Within r²SCAN, AuPtNi [I4mm, No. 107] is found to have a zz component of the Au electric-field-gradient tensor in its principal axis system of 0.99 ×10²¹ V/m², a η_Q(Au) of 0.00, an Au NQCC (absolute value) of 13.1 MHz and a position of the highest-frequency peak in the gold NQR spectrum of 6.55 MHz.